First-principles data

We ran DFT (r2SCAN) on BaHg2Pd3 (space group P6/mmm, #191) and found that its bulk elastic modulus is 88 GPa.

When ditellurium pentoxide (Te2O5) (space group P21, #4) is calculated with r²SCAN+rVV10, the bulk elastic modulus is 56 GPa.

When La3Mg3Ru2 (space group P4/mmm, #123) is calculated with r²SCAN+rVV10, the bulk elastic modulus is 51 GPa.

We ran DFT (r2SCAN) on WMo2 (space group Fmmm) and found that its bulk elastic modulus is 288 GPa.

We ran r²SCAN+rVV10 on Ge3Te4 (space group R-3m, #166) and found that its bulk elastic modulus is 38 GPa.

We ran DFT (r2SCAN) on Ti5C4N (space group R-3m) and found that its bulk elastic modulus is 269 GPa.

When Se3Ta2 (space group P21/m, #11) is calculated with r²SCAN+rVV10, the bulk elastic modulus is 86 GPa.

When BaCl6Th (space group P-6, #174) is calculated with r²SCAN+rVV10, the bulk elastic modulus is 28 GPa.

When Ca5Si3 (space group I4/mcm, #140) is calculated with DFT (r2SCAN), the bulk elastic modulus is 43 GPa.

When LiGeSbTe3 (space group P1) is calculated with r²SCAN+rVV10, the bulk elastic modulus is 29 GPa.

We ran r²SCAN+D4 on LuSb24As7S48 (space group Cm) and found that its bulk elastic modulus is 25 GPa.

We ran DFT (r2SCAN) on zinc silicate-IV and found that its bulk elastic modulus is 121 GPa.